Simulation summary

formula; symmetry; system; theory; remark; ⁶⁹Ga isotropic hyperfine coupling [MHz]; dipolar hyperfine coupling T(⁶⁹Ga) (A∥ = A_iso + 2T) [MHz]
α-gallium nitride; -; manganese substituting for gallium next to hydrogen at an interstitial site, charge +1, spin 2, about Cs symmetry, nucleus: Ga with 4 N at 1.93 to 1.95 Å, 3.32 Å from the atom with the most spin, mean of 2 alike; r²SCAN on HSE06 geometries; "the isotropic part lacks core polarization; in a test radical the isotropic part was over 25% off the all-electron value"; 21.1; 1.32
β-gallium(III) oxide; C2/m, No. 12; germanium substituting for gallium next to an oxygen interstitial, charge 0, spin 1/2, on the Ga site with 4 O at a mean 1.84 Å, about C1 symmetry, nucleus: Ga with 6 O at 1.94 to 2.10 Å, 2.9 Å from the atom with the most spin; DD-PBE0 on HSE06 geometries; "this charge is never the stable one; the isotropic part lacks core polarization"; -24.8; -0.53
zinc-blende gallium arsenide; -; oxygen substituting for arsenic next to silicon substituting for arsenic, charge -1, spin 1/2, about C1 symmetry, nucleus: Ga with 4 As at 2.45 to 2.46 Å, 4.05 Å from the atom with the most spin, the higher in isotropic coupling's size of 2 such; PBEsol on HSE06 geometries; "this charge is never the stable one; the isotropic part lacks core polarization"; 139; 4.84
cubic gallium phosphide; -; cadmium substituting for gallium next to oxygen substituting for phosphorus, charge -1, spin 1/2, about C3v symmetry, nucleus: Ga with 4 P at 2.36 to 2.37 Å, 7.9 Å from the atom with the most spin, mean of 6 alike; PBEsol on HSE06 geometries; "this charge is never the stable one; probably depends on the cell's size; rough, as it's sensitive to the k-mesh; the isotropic part lacks core polarization"; 49.9; 0.94